DFT results

formula & space group & method & magnetization M [μ_B/atom] \\
\hline
CuMnAsO6 & P-31c & r2SCAN+U & 0.1 \\
O3-type VNaS₂ & - & DFT (r2SCAN) & 0.5 \\
AgNiS₂O₈ & C2/m & r2SCAN+U & 0.0 \\
FeZnF₄ & Cmmm & r2SCAN+U & 0.0 \\